According to TASK, an O vacancy with 2 N in place of 2 O beside it near the interface of amorphous Al2O3 on amorphous InGaZnO4 (1.5 Å into the amorphous InGaZnO4 from interface 1) (remark: one site in one model; the glass itself may hold the carrier; the same calculation in HSE06 missed its lab check) has an ε(+3/+2) − E_VBM, a-InGaZnO4 of 0.38 eV.

At the HISS level, an O vacancy near the interface of amorphous SiO2 on amorphous InGaZnO4 (model 2) (2.3 Å into the amorphous InGaZnO4 from interface 1, at a site bonded to 1 Ga + 1 In + 1 Zn) (remark: one site in one model; one charge is only metastable; the glass itself may hold the carrier; the defect moves or rebonds away from this site; includes a wider rearrangement of the stack; not converged with the cell's size; an unsure charge correction; a lower structure may be missing; the same calculation in HSE06 missed its lab check) shows an ε(+2/0) − E_VBM, a-InGaZnO4 of 3.95 eV.

According to HSE06, interstitial H near the interface of amorphous HfO2 on amorphous InGaZnO4 (3.3 Å into the amorphous HfO2 from interface 2, bonded to 1 O at charge +1, bonded to 1 Hf + 1 In at charge -1) (remark: one site in one model; one charge is only metastable; its depth differs with its charge; this method missed its lab check) has an ε(+1/-1) − E_VBM, a-InGaZnO4 of 3.69 eV, an energy from the +1/-1 transition level up to the amorphous InGaZnO4 CBM of -1.07 eV, an ε(+1/-1) − E_VBM, a-HfO2 of 3.25 eV and an energy from the +1/-1 transition level up to the amorphous HfO2 CBM of 2.31 eV.